When ZnAlSbTe (space group No. 160) (temperature: 900, carriers: electrons, doping: 19) is calculated with DFT-r2SCAN, the rate at which polar phonons scatter electrons in the pure crystal at 900 K is 59.7 per ps, the electrons' deformation potential is 4.3 eV, the electronic permittivity, as AMSET was given it is 9.1, the static permittivity, as AMSET was given it is 11.2, the polar phonon's effective energy is 28 meV and the longitudinal modulus, as AMSET was given it is 90 GPa.
We ran AMSET without the carriers' screening of phonons (r²SCAN's bands fitted to HSE06's, with spin-orbit coupling) on ordered ZnTe0.8S0.2 (space group No. 82) (temperature: 900, bands: hse06, carriers: electrons, doping: 19) and found that its rate at which polar phonons scatter electrons in the pure crystal at 900 K is 84.8 per ps and its Seebeck coefficient with 10¹⁹ electrons per cm³ at 900 K by AMSET is -193 μV/K.